First-principles data

HSE06 hybrid DFT predicts that the (11-20) surface of HgZn3S4 (space group P3m1) (3.9 Å film) has a surface energy per unit area of 0.25 J m⁻².
r2SCAN meta-GGA gives the (110) face of TaPd (space group P4/nmm, tetragonal) (11.6 Å film) a surface energy per unit area of 2.27 J m⁻².
vdW-DF-cx gives the (001) face of ZrAg₄ (space group Immm, orthorhombic) (7.3 Å film) (remark: doubtful: it includes the strain energy of another functional's geometry) a surface energy per unit area of 1.29 J m⁻².
DFT-LDA gives the (001) face of pyrite-type GeN₂ (space group Pa-3, cubic) (4.7 Å film) (remark: doubtful: it includes the strain energy of another functional's geometry) a surface energy per unit area of 2.01 J m⁻².